First-principles data

compound	system	theory	remark	result
Y-doped tetragonal (P42/nmc) Hf0.5Zr0.5O2 with Y on 6.25% of cation sites and compensating vacancies on 1.56% of O sites	clamped to the polar phase's (111) plane at +3% biaxial strain, in its own lowest orientation, one quasi-random Hf15Zr15Y2O63 cell	LDA	not checked against measurements; the tetragonal cell is distorted, and is tetragonal only on average	shortest edge length of the pseudo-cubic unit cell 5.084 Å; median of the three pseudocubic lattice parameters 5.090 Å; longest pseudocubic axis 5.188 Å
loss of one H atom from adsorbed CH3CH2OH to the Co(0001) surface, leaving CH3CHOH* and H*	-	rev-vdW-DF2	not checked against measurements	reaction energy with each species adsorbed separately 0.10 eV
Mo(110)-(2×1) with 0.5 ML of O in threefold hollow sites	surface O atom (bonded to 3 Mo, and to Ta of the adsorbate; 0.1 Å above the adsorbate-free surface's top heavy atom; one of 2 alike) beside reacted TaCl5 (split into Cl4Ta (on Mo and O) and Cl (on Mo)), coverage 0.89 per nm²	RPBE ΔSCF on r2SCAN+rVV10 geometries	its lab check passed, but had no case like this; other products may be lower	O 1s core-level binding energy relative to EF (calibrated against one experimental peak) 531.17 eV
elementary step AlHF2* → AlHF* + F* at the Al/Rh-terminated (110) surface of RhAl	-	harmonic transition-state theory on RPBE//rev-vdW-DF2	-	log10 of the forward rate constant in s⁻¹ at 200 °C 1.8; log10 of the forward rate constant in s⁻¹ at 300 °C 3.8; log10 of the forward rate constant in s⁻¹ at 400 °C 5.2; reactive sticking coefficient at 300 °C (log10) 0.0
amorphous InGaZnO4 of low density (5.53 g/cm³)	O atom (bonded to 1 In and 2 Ga; 2.70 Å from the defect) at interstitial H (charge -1; as a hydroxyl; nearest metals Ga at 2.4 Å, In at 2.6 Å, In at 2.8 Å, Ga at 2.8 Å and In at 2.8 Å)	r2SCAN	not checked against measurements; a learned potential made the glass; the structure isn't a minimum in HSE06; metals trap two of the electrons, and in HSE06 such forms are almost never as stable as charge +1; includes a lasting rearrangement of the glass; without the cell's charged background, about 0.2 eV higher per unit of positive charge; with the core hole its sign may differ	O 1s BE shift (initial state only) vs. mean O BE of the defect-free film 0.24 eV; initial-state O 1s core-level binding energy shift relative to the same atom in the defect-free structure -0.46 eV
H-covered Si0.75Ge0.25(001)-2×1, strained to the lattice of Si (−1.0%)	reaction H* + H* → H2(g) (recombinative desorption) at the two atoms of one dimer (Si-H and Ge-H), 2.36 nm² cell	r2SCAN+rVV10	not checked against measurements; one random arrangement of the alloy; other bonds change too; the surface rearranged as it relaxed	overall reaction energy, products separated 1.80 eV; pre-desorption reaction energy (to adsorbed products) 1.75 eV; energy cost of desorbing the gaseous product from the surface 0.05 eV
loss of one H atom from adsorbed CH3CH2CH2CH2 to the Ru(10-15) surface, leaving CH3CH2CH2CH* and H*	-	RPBE//rev-vdW-DF2	-	forward activation barrier from the adsorbed reactant 0.52 eV
α-cristobalite SiO2(101) with 4.9 Q³ silanols/nm²	Cl atom (in Cl2HfO; bonded to Hf; accepting an H bond from O; one of 2 alike) of the adsorbed product of the step O-HfCl3* + O → O-HfOCl2* + Cl (earlier: HfCl4 binds at O-H and loses Cl as HCl), coverage 0.61 per nm²	HSE06 ΔSCF on r2SCAN+rVV10 geometries	not checked against measurements; the product may have lower forms	ΔBE(Cl 2p3/2) vs. Cl bonded to Hf in HfCl4(g) -1.06 eV